DFT results

formula; symmetry; functional; result
Ti4SnP2S; P-6m2; r²SCAN; "Ti 3d contribution to N(E_F) in states per eV per Ti atom 1.09; Sn 5s contribution to N(E_F) in states per eV per Sn atom 0.021; Sn 5p contribution to N(E_F) in states per eV per Sn atom 0.47; P 3p contribution to N(E_F) in states per eV per P atom 0.057; S 3p contribution to N(E_F) in states per eV per S atom 0.057"
La2Cu3Ga; Fmmm; r²SCAN; "La 5d contribution to N(E_F) in states per eV per La atom 1.09; La 4f contribution to N(E_F) in states per eV per La atom 0.13; Cu 3d contribution to N(E_F) in states per eV per Cu atom 0.12; Ga 4s contribution to N(E_F) in states per eV per Ga atom 0.036; Ga 4p contribution to N(E_F) in states per eV per Ga atom 1.58"
Zr2TaRh3; Immm; r²SCAN; "Zr 4d contribution to N(E_F) in states per eV per Zr atom 0.40; Ta 5d contribution to N(E_F) in states per eV per Ta atom 0.37; Rh 4d contribution to N(E_F) in states per eV per Rh atom 0.24"
Pd7InP2; I4/mmm; r²SCAN; "Pd 4d contribution to N(E_F) in states per eV per Pd atom 0.30; In 5s contribution to N(E_F) in states per eV per In atom 0.097; In 5p contribution to N(E_F) in states per eV per In atom 0.17; P 3p contribution to N(E_F) in states per eV per P atom 0.54"
V4W4Mo3; I4/mmm; r²SCAN; "V 3d contribution to N(E_F) in states per eV per V atom 0.64; W 5d contribution to N(E_F) in states per eV per W atom 0.34; Mo 4d contribution to N(E_F) in states per eV per Mo atom 0.28"
LaFe2AsN; Cmcm; r²SCAN; "La 5d contribution to N(E_F) in states per eV per La atom 0.20; La 4f contribution to N(E_F) in states per eV per La atom 0.046; Fe 3d contribution to N(E_F) in states per eV per Fe atom 0.53; As 4s contribution to N(E_F) in states per eV per As atom 0.010; As 4p contribution to N(E_F) in states per eV per As atom 0.067; N 2p contribution to N(E_F) in states per eV per N atom 0.074"
ordered BaMg1.5Cd0.5; P63/mmc; r²SCAN; "Ba 5d contribution to N(E_F) in states per eV per Ba atom 1.28; Cd 4d contribution to N(E_F) in states per eV per Cd atom 0.007"
Y3Pd4Ga2; C2/m; r²SCAN; "Y 4d contribution to N(E_F) in states per eV per Y atom 0.82; Pd 4d contribution to N(E_F) in states per eV per Pd atom 0.20; Ga 4s contribution to N(E_F) in states per eV per Ga atom 0.048; Ga 4p contribution to N(E_F) in states per eV per Ga atom 0.88"
Ti3NiIr2Zn2Al; Amm2; r²SCAN; "Ti 3d contribution to N(E_F) in states per eV per Ti atom 1.07; Ni 3d contribution to N(E_F) in states per eV per Ni atom 0.52; Ir 5d contribution to N(E_F) in states per eV per Ir atom 0.24; Zn 3d contribution to N(E_F) in states per eV per Zn atom 0.013; Al 3p contribution to N(E_F) in states per eV per Al atom 0.41"
Nb6FeAl; Pm-3; r²SCAN; "Nb 4d contribution to N(E_F) in states per eV per Nb atom 0.81; Fe 3d contribution to N(E_F) in states per eV per Fe atom 0.38; Al 3p contribution to N(E_F) in states per eV per Al atom 0.19"
Rb2NiI5; I4mm; r2SCAN+U+rVV10; "Ni 3d contribution to N(E_F) in states per eV per Ni atom 0.041; I 5p contribution to N(E_F) in states per eV per I atom 0.13"
La2Cu4Zn3In; P-4m2; r²SCAN; "La 5d contribution to N(E_F) in states per eV per La atom 1.30; La 4f contribution to N(E_F) in states per eV per La atom 0.094; Cu 3d contribution to N(E_F) in states per eV per Cu atom 0.10; Zn 3d contribution to N(E_F) in states per eV per Zn atom 0.010; In 5s contribution to N(E_F) in states per eV per In atom 0.043; In 5p contribution to N(E_F) in states per eV per In atom 0.72"
Sr2Ir2Zn; Immm; r²SCAN; "Sr 4d contribution to N(E_F) in states per eV per Sr atom 0.23; Ir 5d contribution to N(E_F) in states per eV per Ir atom 0.58; Zn 3d contribution to N(E_F) in states per eV per Zn atom 0.015"
LaRh4Ge6; I-42m; r²SCAN; "La 5d contribution to N(E_F) in states per eV per La atom 0.27; La 4f contribution to N(E_F) in states per eV per La atom 0.059; Rh 4d contribution to N(E_F) in states per eV per Rh atom 0.35; Ge 4s contribution to N(E_F) in states per eV per Ge atom 0.024; Ge 4p contribution to N(E_F) in states per eV per Ge atom 0.25"
rock-salt ZrN; Fm-3m; r²SCAN; "Zr 4d contribution to N(E_F) in states per eV per Zr atom 0.51; N 2p contribution to N(E_F) in states per eV per N atom 0.11"
Zr2As3Se; P4mm; r²SCAN; "Zr 4d contribution to N(E_F) in states per eV per Zr atom 0.31; As 4s contribution to N(E_F) in states per eV per As atom 0.027; As 4p contribution to N(E_F) in states per eV per As atom 0.13; Se 4p contribution to N(E_F) in states per eV per Se atom 0.061"